Calculated properties

Compound & Space group & System & Method & Remark & CBM effective mass [m_e] \\
\hline
Mg$_2$AgInS$_4$ & Cm, no. 8 & - & AM05 & - & 0.20 \\
Ba$_3$SeTe$_2$ & P$\bar{3}$m1, no. 164 & - & PBEsol & - & 0.36 \\
CaMg$_2$PBi & P3m1, no. 156 & - & AM05 & doubtful & 0.12 \\
Cs$_2$SnPbSe$_6$ & P1, no. 1 & - & r2SCAN & - & 0.60 \\
K$_2$NaYCl$_6$ & R$\bar{3}$, no. 148 & - & HSE06 & - & 0.49 \\
B5P2AsSb2 & Imm2 & - & r2SCAN+SOC & - & 0.38 \\
InSnI$_3$ & R$\bar{3}$, no. 148 & - & SCAN & - & 0.56 \\
La$_3$NOS$_2$ & C2/m, no. 12 & - & PBEsol & - & 0.98 \\
Bi$_5$SbS$_4$Te$_5$ & Cm, no. 8 & 2D sheet, 2 layers thick & LDA & - & 0.10 \\
MgGeF$_4$ & P1, no. 1 & 2D sheet, layer number N = 1 & r2SCAN+rVV10 & doubtful & 1.81 \\
Cs2HfBrCl4I & I4mm & - & vdW-DF-cx & doubtful & 1.63 \\
ScTlGeCl$_6$ & P312, no. 149 & - & LDA & doubtful & 3.05 \\